reaction CH3CH* + O* → CH2CH* + OH* on the Ru(10-15) surface
functional: harmonic transition-state theory on r2SCAN+rVV10//rev-vdW-DF2
remark: the same calculation in rev-vdW-DF2 missed its lab check on barriers
log10 of the forward rate constant in s⁻¹ (200 °C, per site at unit coverages): -3.0
log10 of the forward rate constant in s⁻¹ (300 °C, per site at unit coverages): -0.4
log10 of the forward rate constant in s⁻¹ (400 °C, per site at unit coverages): 1.5
log10 of the backward rate constant in s⁻¹ (300 °C, per site at unit coverages): -1.2

MoF2* dissociation to MoF* + F* on F/Mo(110) with an initial coverage of 3.6 F atoms/nm², A = 1.12 nm²
functional: harmonic transition-state theory on r2SCAN+rVV10//rev-vdW-DF2
remark: the same calculation in rev-vdW-DF2 missed its lab check on clean surfaces' barriers
log10 of the forward rate constant in s⁻¹ (200 °C): 2.6
log10 of the forward rate constant in s⁻¹ (300 °C): 4.5
log10 of the forward rate constant in s⁻¹ (400 °C): 5.8
log10 of the backward rate constant in s⁻¹ (300 °C, per site at unit coverages): 5.8

surface step SiCl* + H* → HCl* + Si* over Si-terminated CoSi2(111)
functional: harmonic transition-state theory on r2SCAN+rVV10//rev-vdW-DF2
remark: the same calculation in rev-vdW-DF2 missed its lab check on barriers
log10 of the forward rate constant in s⁻¹ (200 °C, per site at unit coverages): -9.7
log10 of the forward rate constant in s⁻¹ (300 °C, per site at unit coverages): -5.6
log10 of the forward rate constant in s⁻¹ (400 °C, per site at unit coverages): -2.6
log10 of the backward rate constant in s⁻¹ (300 °C, per site at unit coverages): 8.0

the reaction CH3CH(O)CH2NCH* → CH3CH(O)CH2NC* + H* on Ni-terminated δ-Ni2Si(100) (axes b < a < c)
functional: harmonic transition-state theory on optB88-vdW//rev-vdW-DF2
remark: the same calculation in rev-vdW-DF2 missed its lab check on barriers
log10 of the forward rate constant in s⁻¹ (200 °C): 3.5
log10 of the forward rate constant in s⁻¹ (300 °C): 5.3
log10 of the forward rate constant in s⁻¹ (400 °C): 6.6
log10 of the backward rate constant in s⁻¹ (300 °C, per site at unit coverages): 6.6

Cl* + NH3* → HCl* + NH2* on Al-terminated Al3Ta(110)
functional: harmonic transition-state theory on rev-vdW-DF2
remark: this method missed its lab check on barriers; a lower minimum lies just before the saddle
log10 of the forward rate constant in s⁻¹ (200 °C, per site at unit coverages): -0.9
log10 of the forward rate constant in s⁻¹ (300 °C, per site at unit coverages): 1.3
log10 of the forward rate constant in s⁻¹ (400 °C, per site at unit coverages): 2.9

the reaction AlH(CH3)2Br* → AlH(CH3)Br* + CH3* on Al-terminated Al3Ti(110)
functional: harmonic transition-state theory on rev-vdW-DF2
remark: this method missed its lab check on barriers; the saddle is mainly another motion than the bond's breaking
log10 of the forward rate constant in s⁻¹ (200 °C): 10.2
log10 of the forward rate constant in s⁻¹ (300 °C): 10.6
log10 of the forward rate constant in s⁻¹ (400 °C): 10.9
log10 of the backward rate constant in s⁻¹ (300 °C, per site at unit coverages): 8.8

PF* + * → F* + P* on Ir(111), with * a surface site
functional: harmonic transition-state theory on rev-vdW-DF2
remark: this method missed its lab check on barriers
log10 of the forward rate constant in s⁻¹ (200 °C): 2.6
log10 of the forward rate constant in s⁻¹ (300 °C): 4.4
log10 of the forward rate constant in s⁻¹ (400 °C): 5.7
log10 of the backward rate constant in s⁻¹ (300 °C, per site at unit coverages): 9.1

decomposition of adsorbed SiIN(C(CH3)(NCH3))(CH3) to adsorbed SiN(C(CH3)(NCH3))(CH3) and an adsorbed iodine atom on the silicon-terminated (011) surface of IrSi (indexed with b < a < c)
functional: harmonic transition-state theory on RPBE//rev-vdW-DF2
log10 of the forward rate constant in s⁻¹ (200 °C): 7.9
log10 of the forward rate constant in s⁻¹ (300 °C): 8.8
log10 of the forward rate constant in s⁻¹ (400 °C): 9.5
log10 of the backward rate constant in s⁻¹ (300 °C, per site at unit coverages): 4.6

reaction Rh(Me-amd)(CO)2* + H* → Rh(CO)2* + HMe-amd* on Rh(111), HMe-amd: N,N'-dimethylacetamidine, Me-amd: N,N'-dimethylacetamidinate
functional: harmonic transition-state theory on r2SCAN+rVV10//rev-vdW-DF2
remark: the same calculation in rev-vdW-DF2 missed its lab check on barriers; DFT didn't follow the whole path; the slab's lower magnetic state isn't used
log10 of the forward rate constant in s⁻¹ (200 °C, per site at unit coverages): 3.0
log10 of the forward rate constant in s⁻¹ (300 °C, per site at unit coverages): 4.8
log10 of the forward rate constant in s⁻¹ (400 °C, per site at unit coverages): 6.1
log10 of the backward rate constant in s⁻¹ (300 °C, per site at unit coverages): 7.2

the reaction CH3CC* → CH2CC* + H* on Al/Rh-terminated RhAl(110)
functional: harmonic transition-state theory on RPBE//rev-vdW-DF2
log10 of the forward rate constant in s⁻¹ (200 °C): 0.9
log10 of the forward rate constant in s⁻¹ (300 °C): 3.0
log10 of the forward rate constant in s⁻¹ (400 °C): 4.5
log10 of the backward rate constant in s⁻¹ (300 °C, per site at unit coverages): 7.5

CH3C(O)CHCCH2(a) → CH3CCHCCH2(a) + O(a) on Al3Sc(111)-Al/Sc
functional: harmonic transition-state theory on rev-vdW-DF2
remark: this method missed its lab check on barriers
log10 of the forward rate constant in s⁻¹ (200 °C): 5.7
log10 of the forward rate constant in s⁻¹ (300 °C): 6.8
log10 of the forward rate constant in s⁻¹ (400 °C): 7.6
log10 of the backward rate constant in s⁻¹ (300 °C, per site at unit coverages): -5.6
log10 of the reaction probability per collision from the gas (300 °C): 0.0

reaction Al(Me-amd)* → Al* + Me-amd* on Al/Ni-terminated NiAl(110), Me-amd: N,N'-dimethylacetamidinate
functional: harmonic transition-state theory on rev-vdW-DF2
remark: this method missed its lab check on barriers; the saddle has no imaginary mode on a rigid slab; DFT didn't follow the whole path
log10 of the forward rate constant in s⁻¹ (200 °C): -2.4
log10 of the forward rate constant in s⁻¹ (300 °C): -0.2
log10 of the forward rate constant in s⁻¹ (400 °C): 1.4
log10 of the backward rate constant in s⁻¹ (300 °C, per site at unit coverages): 10.5

the reaction CH3C(CH)CH3* → CH3C(C)CH3* + H* on Ni(111)
functional: harmonic transition-state theory on RPBE//rev-vdW-DF2
log10 of the forward rate constant in s⁻¹ (200 °C): 11.4
log10 of the forward rate constant in s⁻¹ (300 °C): 11.8
log10 of the forward rate constant in s⁻¹ (400 °C): 12.0
log10 of the backward rate constant in s⁻¹ (300 °C, per site at unit coverages): 6.8

SiHCH2CHCH2(a) → SiCH2CHCH2(a) + H(a) on NiSi(111)-Ni/Si
functional: harmonic transition-state theory on RPBE//rev-vdW-DF2
remark: the surface itself rearranges; the saddle is mainly another motion than the bond's breaking
log10 of the forward rate constant in s⁻¹ (200 °C): 3.9
log10 of the forward rate constant in s⁻¹ (300 °C): 5.5
log10 of the forward rate constant in s⁻¹ (400 °C): 6.7

Ti(NH2)Br(a) → Ti(NH)Br(a) + H(a) on TiN(100)-N/Ti
functional: harmonic transition-state theory on optB88-vdW//rev-vdW-DF2
remark: the same calculation in rev-vdW-DF2 missed its lab check on barriers; the barrier may be too low, as DFT didn't follow the whole path
log10 of the forward rate constant in s⁻¹ (200 °C): 5.4
log10 of the forward rate constant in s⁻¹ (300 °C): 6.7
log10 of the forward rate constant in s⁻¹ (400 °C): 7.6
log10 of the backward rate constant in s⁻¹ (300 °C, per site at unit coverages): 10.2

reaction Pt(acac)2* → Pt(acac)* + acac* on Si-terminated PtSi(011) (axes b < a < c), acac: acetylacetonate
functional: harmonic transition-state theory on rev-vdW-DF2
remark: this method missed its lab check on barriers; DFT didn't follow the whole path
log10 of the forward rate constant in s⁻¹ (200 °C): 9.6
log10 of the forward rate constant in s⁻¹ (300 °C): 9.9
log10 of the forward rate constant in s⁻¹ (400 °C): 10.1
log10 of the backward rate constant in s⁻¹ (300 °C, per site at unit coverages): -17.9
log10 of the reaction probability per collision from the gas (300 °C): 0.0